{"formula": "atomic H adsorbed on Ru(0001) precovered with 15.7 Si per nm²", "case": "1.59 nm² cell", "xc": "rev-vdW-DF2", "remark": "this method missed its lab check on clean surfaces; the search may have missed a lower arrangement of the layer; the clean surface's cell may differ in width", "adsorption energy relative to that on the clean surface (positive = destabilized) [eV]": 0.27}
{"formula": "SiH4 adsorbed on Mo(110) with a precoverage of 2.9 (CH3)3CN nm⁻²", "case": "surface cell area 1.75 nm²", "xc": "r2SCAN+rVV10//rev-vdW-DF2", "remark": "the same calculation in rev-vdW-DF2 missed its lab check on clean surfaces; it may split as it lands; an adsorbed state may be short-lived; the clean surface's cell may differ in width", "adsorption energy relative to that on the clean surface (positive = destabilized) [eV]": 0.12}